First-principles data

the Cu_3 cluster on α-cristobalite SiO2(101) with 4.9 Si-CH3 groups per nm² (unreacted with the surface) was studied in r2SCAN+rVV10 (remark: this method missed its lab check; the flat form isn't level), where its energy of the heaped or upright form less the flat-lying form equals -0.30 eV.